Simulation summary

Within HSE06 (relaxed in HSE06), an H-occupied O vacancy in amorphous In-Si oxide with In:Si = 14:1 (mean over sites) (remark: a learned potential made the glass; not checked against measurements; the RPA puts such levels lower in energy; some of its traps are shallow in r2SCAN, and may ionise in a larger cell; leaves out sites that trap nothing; at some sites another trap is over 1 eV lower) is found to have a (+/−) thermodynamic transition level below the conduction band edge of -1.07 eV and an energy of the conduction band minimum relative to the (+1/-1) transition level, after any downhill hop at each charge of -1.31 eV.